Simulation summary

[PBEsol at r2SCAN's lattice] hexagonal lanthanum(III) oxide (P3̄m1, No. 164), defect pair of an yttrium-for-lanthanum substitution and an oxygen interstitial, charge +2, at a 4-fold site of O, C1 symmetry (remark: the structure may be metastable in r2SCAN): d(O–O), 2nd shortest at the defect = 1.464 Å, d_min(O–O) at the defect = 1.462 Å